crystal & space group & case & functional & remark & result \\
\hline
amorphous WSi2 with one added Ti atom & - & optimized from starting points in the largest free-volume pockets, avg. over sites & r²SCAN & a learned potential made the glass & QB(Ti) at the TS of the lowest-Ea hop 1.24 e; atoms-in-molecules (AIM) volume of Ti at the saddle of the easiest diffusion jump 10.3 Å3; local magnetic moment of Ti at the transition state of the lowest-barrier jump 0.0 μB; nearest-neighbor distance of Ti at the saddle point of the lowest-barrier hop 2.44 angstrom \\
gaseous FeF & - & name: iron monofluoride & CCSD(T)//ωB97X-D3(BJ) & not checked against measurements; a ground state's spin is unsure & vertical ionization potential 8.36 eV; IE_ad 8.25 eV; vertical EA 1.41 eV; adiabatic EA 1.43 eV \\
COOH(a) → CO(a) + OH(a) on the (110) face of CsCl-prototype RuSi terminated by both Ru and Si & - & - & harmonic transition-state theory on RPBE//rev-vdW-DF2 & - & log10 k_fwd (s⁻¹) at 200 °C 10.5; log10 k_fwd (s⁻¹) at 300 °C 11.1; log10 k_fwd (s⁻¹) at 400 °C 11.5; log10 kb (s⁻¹ per site, unit coverages) at 300 °C -0.6 \\
the reaction MoCl5* → MoCl4* + Cl* on Si-terminated tetragonal MoSi2(112) precovered with 7.3 H per nm² & - & 1.24 nm² cell & harmonic transition-state theory on RPBE//rev-vdW-DF2 & the layer rearranges into a higher form than its reference, and a lower one may exist; it may split as it lands; the surface itself rearranges; may be too fast, as any rise to the separated fragments isn't counted & log10 k_fwd (s⁻¹) at 200 °C 5.4; log10 k_fwd (s⁻¹) at 300 °C 6.6; log10 k_fwd (s⁻¹) at 400 °C 7.4 \\
the gas-phase reaction TeMe2 + H2O → TeMe(OH) + CH4 & - & - & transition-state theory on PBE0-D3(BJ) & not checked against measurements; the barrier from the reactants' complex may be much higher & log10(k′/s⁻¹), with k′ the pseudo-first-order rate constant at 100 Pa co-reactant and 200 °C -24.2; log10(k′/s⁻¹), with k′ the pseudo-first-order rate constant at 100 Pa co-reactant and 300 °C -19.5; log10(k′/s⁻¹), with k′ the pseudo-first-order rate constant at 100 Pa co-reactant and 400 °C -16.1 \\
B4 zinc oxide & - & aluminum-on-zinc substitution (AlZn), charge +1, atom: Zn with 4 O at 1.95 to 2.05 Å, 3.2 Å from the defect & HSE06 ΔSCF on r2SCAN geometries & such values missed their lab check, which had only other elements & Zn 2p core-electron binding energy shift (ΔCEBE) relative to the pristine lattice 0.60 eV \\
BN & F-43m & interstitial Ni, with the pure elements as reservoirs & rev-vdW-DF2 with HSE06 band edges & a lower state may be missing; not checked against measurements & midgap formation energy 12.17 eV; most stable charge state with the Fermi level at midgap 0.00 e \\
Pt (platinum) & Fm-3m & freestanding nanowire (growth direction [111], diameter 0.58 nm), periodic cell containing 12 atoms & r2SCAN on rescaled PBEsol geometries & its moments gain little, and may vanish with more k-points & electronic density of states at the Fermi energy, N(EF) 0.948 states/(eV atom) \\
alpha-quartz SiO2 & P3221 & interstitial H, charge +1, C1 symmetry, atom: the defect's H, with 1 O as neighbours & r²SCAN & may depend on the cell's size and k-points & Einstein frequency along the stiffest axis (all other atoms fixed) 3087 cm^-1; Einstein wavenumber along the intermediate principal axis (all other atoms fixed) 1255 cm^-1; Einstein wavenumber along the softest principal axis (all other atoms fixed) 673 cm^-1 \\
Cu (copper) & Fm-3m & Au_Cu at the (111) CTB & PBEsol on r2SCAN geometries & not checked against measurements & ΔE_seg (site adjacent to the fault plane, nearest position, negative = segregation favored) -0.011 eV \\
gas-phase cleavage of TiCl4(AsH3)⁺ into TiCl4 and AsH3 with charge retention on AsH3 & - & - & ωB97M-V//ωB97X-D3(BJ) & not checked against measurements & ΔE_diss(0 K) 0.45 eV \\
wurtzite beryllium oxide & P6_3mc & fluorine-on-oxygen substitution (FO) & r2SCAN with HSE06 band edges & the carriers may be the host's own; a further charge may be stable; this method missed its lab check & upper limit of the stable charge-state range 1 e; lowest thermodynamically stable charge state -1 e \\
Hf3Ni7 & P-1 & r²SCAN geometry, a < b < c setting & r2SCAN + Boltzmann transport with a constant mean free path & this method missed its lab check; the bands' parts of the mean Hall coefficient nearly cancel, so unequal scattering could change even its sign & directionally averaged low-field Hall coefficient R0 at T = 295 K 1.40 ×10⁻¹⁰ m³/C \\
amorphous Si3N4, surface groups: 4.3 NH2/nm² + 4.3 NH/nm² & - & reaction [C2H3O2]* + Mo(NtBu)2(NMe2)2 → NMe2* + [C2H3O2]Mo(NtBu)2(NMe2) (Mo(NtBu)2(NMe2)2 = bis(tert-butylimido)bis(dimethylamido)molybdenum) at a full inhibitor layer of acetic acid (bound by AcOH + NH2* → C2H3O2* + NH3; 4.3 per nm²), less one molecule per cell,, cell footprint 1.16 nm², gas pressure set to 10 Pa & transition-state theory on rev-vdW-DF2//r2SCAN+rVV10 & not checked against measurements; an unconfirmed saddle; its edge-sharing tetrahedra may be unusually reactive; one patch of a glass that a learned potential made; the slab has a lower form; with estimated vibrations & log10 of the net rate per site in s⁻¹ at 150 °C, ignoring competing reactions -27.0; log10 of the net rate per site in s⁻¹ at 250 °C, ignoring competing reactions -23.1; log10 of the net rate per site in s⁻¹ at 350 °C, ignoring competing reactions -20.5 \\
a-Si:H with 10 at.% H (H12Si108 model) & - & reaction Si-Si + H2 → Si-H + H-Si of one molecule with one Si-Si bond, at one 2.44 Å bond picked as typical, with the attacked Si bonded to 4 Si, and the leaving Si to 4 Si at angles of 99°, 107° and 132° to the bond, in the product & r2SCAN+rVV10 & a learned potential made the glass & Bader charge on Si at the site of attack 0.56 e; net Bader charge on the departing Si 0.55 e; Bader charge on the attacking H atom of the molecule -0.62 e; Bader effective charge of the H atom that undergoes transfer -0.64 e \\
H_i in a-In-Ga-Zn-O (In:Ga:Zn = 1:1:4) & - & 156-atom model no. 3 & HSE06 + transition-state theory with r2SCAN prefactors & a learned potential made the glass; the activation energy is too high, to judge by measurements & log10 of the defect diffusivity in cm²/s, charge +1, 100 °C -16.2; log10 of the defect diffusivity in cm²/s, charge +1, 200 °C -13.2; log10 of the defect diffusivity in cm²/s, charge +1, 300 °C -11.2; log10 of the defect diffusivity in cm²/s, charge +1, 400 °C -9.9 \\